Calculated properties

1. [Ta(C3H6NO3)(OH)4] (solvent: water), octahedral, singlet, ligand bound by 1 alcohol O and 1 carboxyl O, protonated at amine N; ligand, in any protonation state: L-serinate: B3LYP-D4/C-PCM with 12 explicit outer waters mean bond length from Ta to the ligand's alcohol O 2.061 Å, mean bond length from Ta to the ligand's carboxyl O 2.170 Å, mean bond length from Ta to hydroxide 1.958 Å, number of hydrogen bonds donated to the outer waters 5, number of hydrogen bonds accepted from the outer waters 7
2. [Ta(C3H4O3)(OH)3(H2O)] (solvent: water), octahedral, singlet, ligand bound by 1 alcohol O and 1 carboxyl O; ligand, in any protonation state: L-lactate: B3LYP-D4/C-PCM with 12 explicit outer waters mean bond length from Ta to the ligand's alcohol O 1.978 Å, mean bond length from Ta to the ligand's carboxyl O 2.125 Å, mean bond length from Ta to hydroxide 1.925 Å, mean bond length from Ta to water 2.255 Å, number of hydrogen bonds donated to the outer waters 5, number of hydrogen bonds accepted from the outer waters 6